Compound; Case; Functional; Remark; Result
non-crystalline InGaZnO4 formed by cooling at 270 kelvin per picosecond; "O atom (bonded to 3 In and 1 Zn; 2.83 Å from the defect) at an O vacancy (charge +2; the missing O was bonded to 2 In and 2 Zn; nearest metals In at 2.4 Å, Zn at 2.4 Å, In at 2.4 Å, Zn at 2.5 Å and Zn at 3.2 Å)"; DFT (r2SCAN); "such values missed their lab check; a learned potential made the glass"; "¹⁷O C_Q -2.74 MHz; asymmetry ηQ of the quadrupole coupling tensor 0.54"
atomic O adlayer on W(110); A = 1.14 nm²; rev-vdW-DF2; "the surface itself rearranges; at best metastable in rev-vdW-DF2"; average formation energy per adsorbate at a coverage of 19.3 nm⁻², relative to gas-phase O2 -3.33 eV
single Al adatom on θ-TaN(0001), with a full layer of NH in the places of the next N; adsorbed without reacting with the surface; RPBE; "the same calculation in r2SCAN+rVV10 missed its lab check; an idealized termination"; Eb = E_slab + E_atom − E_slab+atom 2.96 eV
sapphire (alumina); potassium interstitial defect, in the lowest-lying minimum on its diffusion path; DFT-PBEsol; "a rival form or path lies close; not checked against measurements"; "lowest principal elastic dipole moment at charge +1 and EF = Ev (positive sign: defect expands the lattice) 29.9 eV; intermediate principal value of the elastic dipole tensor (positive = expansive) for charge state +1, Fermi level at the VBM 34.2 eV; largest eigenvalue of the defect force-dipole tensor at charge +1, with the Fermi level at the valence band edge (positive when the defect expands the lattice) 46.6 eV"
HF on the mixed aluminum/rhodium-terminated RhAl (110) surface; -; rev-vdW-DF2; this method missed its lab check; adsorption energy E_ads (negative = bound) -0.24 eV
gas-phase dissociative ionization e⁻ + BF3(NCMe) → BF2(NCMe) + F⁺ + 2 e⁻; NCMe: acetonitrile; B2GP-PLYP-D3(BJ)//ωB97X-D3(BJ); not checked against measurements; thermodynamic threshold (T = 0 K) 23.27 eV
single O2 molecule in an interstitial position in amorphous 2:1 Ga-Zn oxide; at a site beside a void where it rests at charge 0 as a triplet O2 molecule, with O bonded to Zn at 2.34 Å, Zn at 2.48 Å, and O bonded to Zn at 2.37 Å; DD-PBE0; "a learned potential made the glass; not checked against measurements, and a related check on crystals missed; one site in one model; includes a lasting rearrangement of the glass"; effective correlation energy U_eff 0.90 eV
CH3NH2(a) → CH3NH(a) + H(a) on the Si-terminated (10-12) face of TaSi2; -; harmonic transition-state theory on optB88-vdW//rev-vdW-DF2; the same calculation in rev-vdW-DF2 missed its lab check on barriers; "log10 kf(200 °C) in s⁻¹ 4.8; log10 kf(300 °C) in s⁻¹ 6.2; log10 kf(400 °C) in s⁻¹ 7.3; log10 of the reverse rate constant in s⁻¹ at 300 °C, per site at unit coverages -0.8; reactive sticking coefficient at 300 °C (log10) -2.3"
HfI4 on am-SiO2 with a surface OH concentration of 4.1×10¹⁴ cm⁻²; adsorbed as the whole molecule, 0.69 per square nanometre; r²SCAN+rVV10; "this method missed its lab check; one small patch, and a learned potential made the glass; the surface is metastable, as it has a lower form"; adsorption energy (negative if bound) -1.36 eV
reaction MoH2Cp2* → MoHCp2* + H* on Mo(111); -; harmonic transition-state theory on RPBE//rev-vdW-DF2; it probably has a faster way to split; "log10 kf(200 °C) in s⁻¹ 11.9; log10 kf(300 °C) in s⁻¹ 12.1; log10 kf(400 °C) in s⁻¹ 12.3; log10 of the reverse rate constant in s⁻¹ at 300 °C, per site at unit coverages -2.6; reactive sticking coefficient at 300 °C (log10) 0.0"
Σ9 (111)/(-1-15)[1-10] asymmetric tilt grain boundary in fluorite CoSi2; -; LAK + Landauer transport; the same calculation in r2SCAN missed its lab check on pure metals' clean boundaries; "area-normalized resistance 1.78 fΩ m²; electron reflection coefficient R (mean), (111) side incidence 59.6 %; electron reflection coefficient R (mean), (-1-15) side incidence 58.0 %; specific Landauer conductance (per unit area) 0.3304 ×10¹⁵ S/m²"
pre-reaction complex of the gas-phase protolysis RhCl3 + HI → RhCl2I + HCl; singlet state; PBE0-D3(BJ)//ωB97X-D3(BJ); "not checked against measurements; a ground state's spin is unsure"; H − H(separated reactants) at 298 K -56.6 kJ/mol
GeO2 on (110) germanium; "Ge atom (bonded to 4 O at 1.73 to 1.74 Å; 5.4 Å into the amorphous GeO2 from the interface) in a stack"; r²SCAN ΔSCF on HSE06 geometries; "atoms' shifts narrowly missed their lab check; one small model of the interface; includes this model's interface dipole"; Ge 2p chemical shift from the average binding energy in the bulk-like region of the elemental Ge 2.31 eV
In-Ga-Zn oxide (amorphous, 1:1:4 metal atomic ratio); Zn atom (bonded to 4 O at 1.94 to 2.09 Å) (the higher in coupling of 2 such), defect-free quenched configuration #3; LAK on r²SCAN geometries; "such values missed their lab check; a learned potential made the glass"; electric quadrupole interaction constant C_Q(⁶⁷Zn) 21.9 MHz
rutile TiO2 with 1 Sc for Ti and 1 Cl for O in 8 formula units; lowest arrangement found, stress-free, space group Cm, the ideal rutile cell's axes a ≤ b, single domain at 0 K and fixed strain; DFT (LDA); "the same calculation in r2SCAN+rVV10 missed its lab check; the cell is polar, so this may be a frozen ferroelectric's response; undoped rutile TiO2 comes out much too soft"; "orientationally averaged static dielectric constant 81.1; static k-value in the a direction 100; static relative permittivity along the b axis 82.4; static permittivity εc 60.5"
reaction Rh(hfac)* + O* → Rh(CF3C(O)CC(CF3)O)* + OH* on Rh(111); hfac: hexafluoroacetylacetonate; harmonic transition-state theory on RPBE//rev-vdW-DF2; -; "log10(kf/s⁻¹) at 200 °C, per site at unit coverages -6.5; log10(kf/s⁻¹) at 300 °C, per site at unit coverages -3.1; log10(kf/s⁻¹) at 400 °C, per site at unit coverages -0.7; log10 of the reverse rate constant in s⁻¹ at 300 °C, per site at unit coverages -0.3"
Ni(cyclo[C(CHCH3)CHCHCHCH])(EtCp) adsorbed on Ni(111); -; rev-vdW-DF2; -; "shortest bond from adsorbate Ni to surface Ni 2.30 Å; d_min(C–Ni), adsorbate C to surface Ni 1.97 Å; d_max(C-C) within the adsorbate 1.54 Å; intra-adsorbate Ni–C bond length 2.07 Å; longest nickel-hydrogen bond length in the adsorbate 1.77 Å; longest carbon-hydrogen bond length in the adsorbate 1.16 Å"
B-tantalum pentoxide; calcium atom occupying a tantalum lattice site; DD-RSH-CAM; -; "shortest Ca–O separation, defect charge -1 2.12 Å; off-centre displacement of the Ca atom at charge -1 0.32 Å; shortest Ca–O separation, defect charge -2 2.16 Å; off-centre displacement of the Ca atom at charge -2 0.15 Å; shortest Ca–O separation, defect charge -3 2.14 Å; off-centre displacement of the Ca atom at charge -3 0.09 Å"
In-Ga-Zn oxide (amorphous, 4:2:3 metal atomic ratio); "Zn atom (bonded to 4 O; to 5 O without the defect; 3.96 Å from the defect) at interstitial H (charge -1; as a hydroxyl; nearest metals In at 2.3 Å, Zn at 2.5 Å, In at 2.6 Å, Zn at 2.8 Å and In at 2.9 Å)"; DFT (r2SCAN); "such values missed their lab check; a learned potential made the glass; metals trap two of the electrons, and in HSE06 such forms are almost never as stable as charge +1; includes a lasting rearrangement of the glass; the sign means little, as η is near 1"; "electric quadrupole interaction constant C_Q(⁶⁷Zn) -19.1 MHz; asymmetry ηQ of the quadrupole coupling tensor 0.91"
w-Al0.67Sc0.33N:Ga with Ga at 16.7% of cation sites; (0001) film under -2% biaxial strain, one quasirandom Al24Sc16Ga8N48 supercell, lowest of the unconstrained polarization-reversal paths found, 48 f.u. reversed; DFT (r2SCAN); not checked against measurements; activation barrier for ferroelectric switching 72.7 meV per formula unit
beta-gallium oxide; aluminum atom occupying a gallium lattice site, Wyckoff position 4i, 4-fold coordinated by O, average bond length 1.85 Å; DFT (r2SCAN); this charge state isn't settled; "shortest Al–O separation, defect charge +1 1.74 Å; off-centre displacement of the Al atom at charge +1 0.16 Å"
In-Ga-O in the amorphous phase (In:Ga at. ratio 1:1); "O atom (neighbours Ga at 1.84 Å (which has 4 O), Ga at 1.88 Å (5 O), In at 2.24 Å (5 O); 3.86 Å from the defect) at an O vacancy (charge +2; the missing O was bonded to 2 In and 1 Ga; nearest metals In at 2.1 Å, In at 2.7 Å, Ga at 3.0 Å, Ga at 3.1 Å and Ga at 3.2 Å)"; r²SCAN with half a core hole; "such values missed their lab check; a learned potential made the glass; includes a lasting rearrangement of the glass"; "defect-induced shift of the same atom's O K-edge onset 0.18 eV; shift in the center of gravity of the O K-edge absorption relative to the same atom without the defect 0.42 eV"
gas-phase dissociation Sr(C5Me5) → Sr + C5Me5; -; r²SCAN-D4//ωB97X-D3(BJ); not checked against measurements; energy required to break the bond at T = 0 K 2.76 eV
the Σ29 (423)[11-2] symmetric tilt grain boundary in fcc Cu; -; DFT (r2SCAN); not checked against measurements; work of separation of the interface 2.62 J m⁻²